[r2SCAN+rVV10] Cs2YbCl4 [I4/mmm], (001) surface, ending in Cl over Cs, from the bulk band edges (remark: The ionisation energy lies outside the usual range, so it may be wrong): ionisation energy = 1.6 eV
[r2SCAN] CaAgAs [P6̄2m], (101̄0) face, terminated by half a layer of CaAgAs over Ag: scalar surface stress ½ Tr f (positive if tensile) = 0.2 N/m